DFT results

Task: estimate the MACE-MPA-0 (machine-learned potential) result for tetragonal ordered TaIn₀.₅Al₀.₅ (I4̄m2, tetragonal).
Answer: volume 17.7 Å³ per atom

Task: estimate the GGA-PBEsol result for monoclinic Li₂CdGeSe₂Te₂ (C2, monoclinic).
Answer: volume 26.8 Å³ per atom

Q: What does HSE give for monoclinic TaRh (P2₁/m, monoclinic)?
A: The volume is 15.7 Å³ per atom.

Task: estimate the MACE-MPA-0 (machine-learned potential) result for tetragonal Mg₂WCu₃ (P4/mmm, tetragonal).
Answer: volume 14.6 Å³ per atom

Q: What does HSE give for trigonal Sr₂NH (P3̄m1, trigonal)?
A: The volume is 19.7 Å³ per atom.

Task: estimate the HISS result for tetragonal CaGe₂Ir₂ (I4/mmm, tetragonal).
Answer: volume 18.2 Å³ per atom

Q: What does GGA-PBEsol give for orthorhombic Zr₄RhCu (Cmmm, orthorhombic)?
A: The volume is 18.7 Å³ per atom.

Q: What does optB88-vdW give for tetragonal ordered HfTiAs₀.₅Sb₀.₅ (I4mm, tetragonal)?
A: The volume is 19.0 Å³ per atom.

Q: What does PET-MAD-S 1.6 (machine-learned potential) give for trigonal MgZnInSn (P3m1, trigonal)?
A: The volume is 23.8 Å³ per atom.

Task: estimate the HSE result for WSi5C6 (P3m1).
Answer: volume 10.7 Å³ per atom

Task: estimate the LDA+U result for delafossite PdCoO₂ (R3̄m, rhombohedral).
Answer: volume 9.7 Å³ per atom

Q: What does r2SCAN+rVV10 give for rhombohedral Zn₂Si (R3̄m, rhombohedral)?
A: The volume is 16.0 Å³ per atom.